DFT results

ordered Hf0.5Zr0.5O2 (#7), Sc-on-Hf substitution next to an O-site vacancy, polar orthorhombic phase, Hf and Zr in alternate (001) planes, charge 0, spin 1/2, on the O site with 2 Hf and 1 Zr at a mean 2.11 Å, about C1 symmetry, nucleus: Zr with 6 O at 2.02 to 2.22 Å, with the most spin | HSE06 hybrid DFT (remark: the isotropic part is numerically unsure by about 3 MHz; the isotropic part lacks core polarization) | ⁹¹Zr hyperfine interaction tensor eigenvalue closest to zero -58.9 MHz | zirconium-91 principal hyperfine coupling (intermediate in magnitude) -63.6 MHz | ⁹¹Zr principal hyperfine coupling constant of largest magnitude -93.9 MHz